Computed values

Compound; Case; Method; Remark; Vertical +1 → 0 trap level referenced to the VBM of 4H-SiC [eV]; Reorganisation energy released in charge state 0 after vertical charge transition from +1 [eV]; Vertical 0 → +1 trap level referenced to the VBM of 4H-SiC [eV]; Reorganisation energy released in charge state +1 after vertical charge transition from 0 [eV]; ΔQ between the relaxed geometries of charge states +1 and 0 [amu^½ Å]
near-interface La_Si in SiO2/4H-SiC (polar faces); within the 4H-SiC layer, 0.9 Å from its C-polar (000-1) face adjoining SiO2 at interface 2, site bonded to 4 C; HSE06 hybrid DFT; "one site in one model; includes a wider rearrangement of the stack"; 1.37; 0.56; 0.34; 0.47; 1.6